Task: estimate the DFT (r2SCAN) result for WPd3 [I4/mmm] (+2% uniaxial strain along [110], other dimensions held).
Answer: DOS within ~0.2 eV of E_F 0.638 states/eV per atom, average Fermi velocity 4.090 10⁵ m/s, strain energy 7.075 meV/atom and uniaxial stress (tension positive) 7.309 GPa